First-principles data

1. cubic diamond (C), -1.5% biaxial strain in the (110) plane: PET-OMat-S+D3(BJ) (machine-learned potential) energy relative to the unstrained cell 9.835 meV/atom, mean in-plane stress, positive in tension -19.22 GPa
2. CuPt4 (space group I4/m), +1.6% biaxial strain in the (001) plane: PET-MAD-S 1.6 (machine-learned potential) (remark: without LO-TO splitting) highest zone-center phonon frequency 175 cm⁻¹
3. ZnGa2Te4 (space group P-42m): MACE-MPA-0 (machine-learned potential) volume 31.7 Å³ per atom
4. MoOBr2I2 (space group C2/m), +1.5% biaxial strain in the (001) plane: r2SCAN+rVV10 volume 28.4 Å³ per atom
5. CaNb2O6 (space group C2/m): HSE mean electron effective mass 1.16 electron masses
6. C54 TiSi2 (space group Fddd), -1.2% uniaxial strain along [100]: MACE-MPA-0 (machine-learned potential) energy relative to the unstrained cell 1.488 meV/atom, uniaxial stress, positive in tension -2.839 GPa
7. Pb3CdSe4 (space group C2/m): mBJ (remark: doubtful) mean electron effective mass 0.24 electron masses
8. HgZnSSe (space group R3m), -1.5% biaxial strain in the (0001) plane: GGA-PBEsol energy relative to the unstrained cell 3.299 meV/atom, mean in-plane stress, positive in tension -1.492 GPa
9. Ga3Al3N4As2 (space group P3m1): r²SCAN density 4.779 g/cm³, mean distance to the nearest neighbour 1.990 Å, lattice constant a 3.404 Å, lattice constant c 17.17 Å, mean distance from the N site to its 4 nearest neighbours 2.011 Å
10. VInAsF6 (space group P3), on the lattice of VInSbF6: mBJ largest spin moment on one atom 2.771 μB
11. Mg2YCu2 (space group I4/mmm), on the lattice of Mg2YPd2: HSE theoretical band gap 0.00 eV
12. NaZn2GaO4 (space group I-42m), -1% biaxial strain in the (110) plane: GGA-PBEsol (remark: without LO-TO splitting) highest zone-center phonon frequency 636 cm⁻¹
13. LaCuSi (space group P63/mmc), -4.5% uniaxial strain along [11-20]: r²SCAN lowest optical phonon at the zone centre (negative if imaginary) 75.94 cm⁻¹
14. Pd2CuAl3 (space group P-3m1): PET-OMat-S (machine-learned potential) lowest optical phonon at the zone centre (negative if imaginary) 83.76 cm⁻¹
15. davemaoite (CaSiO3) (space group Pm-3m), +3% biaxial strain in the (110) plane: LDA lowest optical phonon at the zone centre (negative if imaginary) 163.8 cm⁻¹, mean electronic relative permittivity 3.846, long-wavelength refractive index (mean over directions) 1.961 [experiment: unstrained CaSiO3 (wollastonite, triclinic, P-1): refractive index 1.63 (at 589 nm, mean index)]
16. In3GaAsSb3 (space group R3m): MACE-MPA-0 (machine-learned potential) shear modulus (Hill average) 19.55 GPa, Young's modulus (Hill average) 51.20 GPa, elastic constant C11 77.07 GPa, elastic constant C12 31.72 GPa, elastic constant C13 26.14 GPa, elastic constant C33 80.50 GPa
17. SrAg2PbS4 (space group I-42m), -0.75% uniaxial strain along [100]: r²SCAN lowest optical phonon at the zone centre (negative if imaginary) 58.98 cm⁻¹
18. AuInTe2 (space group P1), -0.8% biaxial strain in the (001) plane: r²SCAN theoretical band gap 1.17 eV
19. Y2TeS (space group R3m): r²SCAN volume 25.0 Å³ per atom
20. Pb2GaNbO6 (space group I4/m): LDA formation energy -2.23 eV per atom
21. BaN2 (space group C2/c): GGA-PBEsol resistivity at 300 K 13.8 μΩ cm
22. Rb5InC2O6F2 (space group Pm): r²SCAN (remark: doubtful) mean electron effective mass 1.12 electron masses
23. InGaSb2Se2Te4 (space group Pm): BEEF-vdW volume 31.4 Å³ per atom
24. K3TaSeTe3 (space group R3m), +2.4% uniaxial strain along [1-100], other dimensions held: TASK theoretical smallest direct gap 2.293 eV
25. Zr2Rh2AsP (space group P-4m2): SevenNet-0 (machine-learned potential) formation energy -0.91 eV per atom
26. LaZr3 (space group P4/mmm): AM05 volume 24.6 Å³ per atom
27. 3C-SiC (space group F-43m), +1.5% biaxial strain in the (110) plane, other dimensions held: HSEsol theoretical smallest direct gap 5.491 eV [experiment: unstrained SiC (cubic, F-43m): smallest direct gap 6.0 eV (300 K)]
28. Cu2CdSnSTe3 (space group Cm), at 0.5 GPa: HISS+SOC theoretical band gap 1.07 eV
29. tetragonal LiYO2 (space group I41/amd): HSEsol+SOC theoretical smallest direct gap 5.900 eV, hole mass (harmonic mean over directions) 0.885 m_e
30. Pb2CdSe2Te (space group P3m1): MACE-MPA-0 (machine-learned potential) shear modulus (Hill average) 16.34 GPa, Young's modulus (Hill average) 43.42 GPa, elastic constant C11 63.32 GPa, elastic constant C12 34.46 GPa, elastic constant C13 31.25 GPa, elastic constant C33 60.39 GPa
31. Sr4AsSbBr2 (space group P2/m): vdW-DF3-opt1 theoretical band gap 0.92 eV
32. MgZn5S3Se3 (space group P3m1), +2.4% biaxial strain in the (0001) plane, other dimensions held: HSE theoretical smallest direct gap 2.651 eV